Computed values

Q: What does HSE06 give for Cu3Pt5 [R-3m]?
A: The bulk modulus K is 222 GPa.

Task: estimate the mBEEF result for a sheet of Hf4ZrS5Se5 [Cm] (1 layer) (remark: doubtful).
Answer: ionization potential 6.34 eV